Computed values

According to r2SCAN+rVV10, the band of the bend of OH bonded to Si (the highest in wavenumber of 3 such; one mode per cell) at the reacting site before the step O-H* + (O)2Hf(NEtMe)2* → (O)3Hf(NEtMe)* + HNEtMe (earlier: Hf(NEtMe)4 binds at O-H and loses NEtMe as HNEtMe, then the grafted group loses NEtMe as HNEtMe to another O-H) on amorphous SiO<sub>2</sub> surface with 4.1 OH groups per nm² (A<sub>cell</sub> = 1.5 nm²) (remark: not checked against measurements; one small patch, and a learned potential made the glass) has an infrared intensity (per cell, field normal to the surface) of 32 km/mol. At the GGA-PBEsol level, the band of the In-O stretch of O bonded to Al, Ga and In (mixed with the bend of OH bonded to Al and In; one mode per cell) at the reacting site before the step O-H* + O-AlMe2* → (O)2AlMe* + CH4 (earlier: AlMe3 monomer binds at O-H and loses Me as CH4) on amorphous InGaZnO<sub>4</sub> surface with 6.9 OH groups per nm² (A<sub>cell</sub> = 1.2 nm²) (remark: not checked against measurements; one small patch, and a learned potential made the glass; less sure, as it couples to atoms that were held; rough, from few k-points) shows an infrared intensity (per cell, summed over both in-plane directions) of 19 km/mol. At the rev-vdW-DF2 level, the band of the antisymmetric N-H stretch of weakly hydrogen-bonded NH2 bonded to Si (mixed with the symmetric N-H stretch of hydrogen-bonded NH2 bonded to Si; one mode per cell) at the reacting site before the step N-H* + SiMe3(NMe2) → N-SiMe3* + HNMe2 on amorphous Si<sub>3</sub>N<sub>4</sub> at surface coverages of 4.3 nm⁻² for NH<sub>2</sub> and 4.3 nm⁻² for NH (A<sub>cell</sub> = 1.2 nm²) (remark: not checked against measurements; one small patch, and a learned potential made the glass) shows an infrared intensity (per cell, field normal to the surface) of 2.5 km/mol. At the GGA-PBEsol level, the band of the umbrella of GeH3 bonded to Ge (mixed with the umbrella of GeH3 bonded to Si; one mode per cell) at the reacting site after the step Ge2H6(g) → GeH3* + GeH3* (at two bonded surface atoms (bare Si and bare Ge)) on Si(110) surface with all other sites capped by H (A<sub>cell</sub> = 1.3 nm²) (remark: not checked against measurements; the product may have lower forms) shows an infrared intensity (per cell, field normal to the surface) of 5.2 km/mol. According to rev-vdW-DF2, the band of the bend of CH bonded to two C and Ru (mixed with the C-C stretch of CH bonded to two C and Ru; the 4th highest in wavenumber of 6 such; 2 modes per cell) at the reacting site after the step RuCp2 → Ru(C5H5)* + C5H5* on Ir(111) + 1/4 ML O (fcc hollows, 2×2) (A<sub>cell</sub> = 1.0 nm²) (remark: not checked against measurements; the product may have lower forms) has an infrared intensity (per cell, field normal to the surface) of 1.1 km/mol. According to rev-vdW-DF2, the band of the symmetric Hf-N stretch of NH2 bonded to Hf (one mode per cell) at the reacting site before the step N-H* + N-Hf(NH2)3* → (N)2Hf(NH2)2* + NH3 (earlier: HfCl4 binds at N-H and loses Cl as HCl, then NH3 replaces the grafted group's Cl with NH2, releasing HCl (three times)) on AlN(10-10) fully covered with Al–NH<sub>2</sub> and N–H groups (one adsorbate per top-layer Al or N) (A<sub>cell</sub> = 0.9 nm²) (remark: not checked against measurements) has an infrared intensity (per cell, field normal to the surface) of 78 km/mol. At the r2SCAN+rVV10 level, the band of the torsion of OH bonded to Ge (the higher in wavenumber of 2 such; one mode per cell) at the reacting site after the step O-H* + SiMe3(NMe2) → O-SiMe3* + HNMe2 on Ge(100)-(2×1) surface made up of H–Ge–Ge–OH dimers with all OH groups on one side of the row (A<sub>cell</sub> = 1.3 nm²) (remark: not checked against measurements; the product may have lower forms) shows an infrared intensity (per cell, field normal to the surface) of 1.9 km/mol. According to r2SCAN+rVV10, the band of the antisymmetric C-H stretch of CH3 bonded to N (the lower in wavenumber of 2 such; one mode per cell) at the reacting site after the step SiMe3(NMe2) → SiMe3* + NMe2* on adsorbate-free (-111) face of monoclinic-phase ZrO<sub>2</sub> (A<sub>cell</sub> = 1.3 nm²) (remark: not checked against measurements; the product may have lower forms) has an infrared intensity (per cell, field normal to the surface) of 13 km/mol. At the r2SCAN+rVV10 level, the band of the bend of OH bonded to Hf (one mode per cell) at the reacting site before the step O-H* + MoF6 → O-MoF5* + HF on hydroxylated m-HfO<sub>2</sub>(-111) with 2.3 terminal and 2.3 bridging OH groups per nm² (A<sub>cell</sub> = 1.3 nm²) (remark: not checked against measurements; other bonds also changed, which the equation doesn't show) shows an infrared intensity (per cell, field normal to the surface) of 24 km/mol. At the r2SCAN+rVV10 level, the band of the bend of OH bonded to Ga (the higher in wavenumber of 2 such; 2 modes per cell) at the reacting site after the step O-H* + MoO2Cl2 → O-MoO2Cl* + HCl on GaAs(110), with one OH on each top Ga and one H on each top As (1.4 nm² cell) (remark: not checked against measurements; the product may have lower forms) shows an infrared intensity (per cell, field normal to the surface) of 15 km/mol. According to rev-vdW-DF2, the band of the in-plane vibration of H bonded to three W (mixed with the up-and-down vibration of H bonded to three W; the higher in wavenumber of 2 such; one mode per cell) at the reacting site after the step aniline → NHPh* + H* (aniline dissociates at a bond to H) on bare tungsten (110) substrate (A<sub>cell</sub> = 1.1 nm²) (remark: not checked against measurements; the product may have lower forms) has an infrared intensity (per cell, field normal to the surface) of 0.0 km/mol. According to r2SCAN+rVV10, the band of the antisymmetric C-H stretch of CH3 bonded to Ga and Mo (one mode per cell) at the reacting site after the step GaMe3 → GaMe2* + Me* on bare molybdenum (110) substrate (A<sub>cell</sub> = 1.1 nm²) (remark: not checked against measurements; the product may have lower forms) has an infrared intensity (per cell, field normal to the surface) of 0.1 km/mol.